Calculated properties

[r²SCAN+rVV10 on rescaled r²SCAN geometries] Nb2N [P-31m, No. 162], one O atom captured by the N monovacancy, energetically most favorable N site, O adjacent to 6 Nb (remark: not checked against measurements; includes the vacancy's move to another kind of site): binding energy of interstitial oxygen to the vacancy excluding ZPE (positive for attraction) = 1.75 eV, zero-point-corrected vacancy binding energy E_bind of interstitial O (ZPE from r2SCAN, positive when binding is favorable) = 1.74 eV
[PBEsol on rescaled r²SCAN geometries] Ti2CN [I41/amd, No. 141], one O atom captured by the N monovacancy, oxygen with 6 Ti in its first coordination shell (remark: not checked against measurements; the lowest interstitial has a host atom off its site, which may take a high barrier to reach; in the undisturbed crystal it would dissolve less, bind to vacancies much more strongly and perhaps move faster): binding energy of interstitial oxygen to the vacancy excluding ZPE (positive for attraction) = 5.01 eV, zero-point-corrected vacancy binding energy E_bind of interstitial O (ZPE from r2SCAN, positive when binding is favorable) = 5.01 eV
[PBEsol on rescaled r²SCAN geometries] PtAl2 [Fm-3m, No. 225], one O atom captured by the Al monovacancy, O coordinated by 3 Al, one Pt displaced from its lattice site onto the Al sublattice (remark: not checked against measurements; the lowest interstitial has a host atom off its site, which may take a high barrier to reach; in the undisturbed crystal it would dissolve less, bind to vacancies more strongly and perhaps move faster): binding energy of interstitial oxygen to the vacancy excluding ZPE (positive for attraction) = 0.38 eV, zero-point-corrected vacancy binding energy E_bind of interstitial O (ZPE from r2SCAN, positive when binding is favorable) = 0.38 eV